At the r2SCAN level, an O atom (bonded to 2 In, 1 Ga and 1 Zn at 1.89 to 2.23 Å) in a-InGaZnO4 (low density, 5.53 g/cc) (undefected host, quenched structure no. 2) (remark: such values missed their lab check; a learned potential made the glass; the sign means little, as η is near 1) shows a quadrupole coupling C_Q of ¹⁷O of 2.28 MHz and a field-gradient asymmetry η of 0.93.